{"formula": "NaBa3TaS6", "sg": "R-3c", "case": "at 300 kelvin", "xc": "r2SCAN+rVV10", "lattice thermal conductivity within one 100 nm grain (a) [W/(m K)]": 1.2, "lattice thermal conductivity within one 100 nm grain (b) [W/(m K)]": 1.2, "lattice thermal conductivity within one 100 nm grain (c) [W/(m K)]": 1.2}
{"formula": "reidite (ZrSiO4)", "sg": "I41/a", "case": "electrons", "xc": "r2SCAN + SOC", "remark": "The electrons are so heavy that they may hop rather than move in bands, which the calculation assumes", "Seebeck coefficient at 300 K (doping 1e+18 per cm³) [μV/K]": -803, "Seebeck coefficient at 300 K (doping 1e+19 per cm³) [μV/K]": -605, "Seebeck coefficient at 300 K (doping 1e+20 per cm³) [μV/K]": -406, "Seebeck coefficient at 300 K (doping 1e+21 per cm³) [μV/K]": -207}
{"formula": "MgNi2O3", "sg": "Immm", "xc": "DFT-HSE06", "electronic permittivity": 4.29, "refractive index": 2.07, "birefringence": 0.058, "reflectance below the gap": 0.122, "electronic polarisability [Å³ per formula unit]": 6.88}
{"formula": "Ba2Zn2Sb2O", "sg": "P63/mmc", "case": "at 600 K", "xc": "r2SCAN+rVV10", "frequency below which heat is carried (50%) [cm-1]": 50, "frequency below which heat is carried (90%) [cm-1]": 109}